r2SCAN meta-GGA run on quartz (O2Si) [P3221, #154], S(O)–F(i) complex, charge +1, C1 symmetry, atom: the defect's S, with 1 F and 2 Si as neighbours finished: on-site force constant (stiffest axis, with all other atoms held) = 27.3 eV/Å², on-site force constant (middle axis, with all other atoms held) = 18.9 eV/Å², on-site force constant (softest axis, with all other atoms held) = 10.5 eV/Å²
r2SCAN meta-GGA run on GaN, Ge(Ga)–N(i) complex, charge +1, C1 but nearly Cs symmetry, atom: the defect's N, with 1 N, 1 Ge and 1 Ga as neighbours finished: on-site force constant (stiffest axis, with all other atoms held) = 47.0 eV/Å², on-site force constant (middle axis, with all other atoms held) = 30.5 eV/Å², on-site force constant (softest axis, with all other atoms held) = 3.72 eV/Å²
r2SCAN meta-GGA run on SeZn, Cl(Se)–In(Zn) complex, charge 0, Cs symmetry, atom: the defect's Cl, with 2 Zn and 1 In as neighbours (remark: the structure may be metastable in r2SCAN) finished: on-site force constant (stiffest axis, with all other atoms held) = 7.27 eV/Å², on-site force constant (middle axis, with all other atoms held) = 4.32 eV/Å², on-site force constant (softest axis, with all other atoms held) = 0.99 eV/Å²
r2SCAN meta-GGA run on romarchite (OSn), N(O), charge -1, S4 but nearly D2d symmetry, atom: the defect's N, with 4 Sn as neighbours finished: on-site force constant (stiffest axis, with all other atoms held) = 14.3 eV/Å², on-site force constant (middle axis, with all other atoms held) = 14.1 eV/Å², on-site force constant (softest axis, with all other atoms held) = 10.5 eV/Å²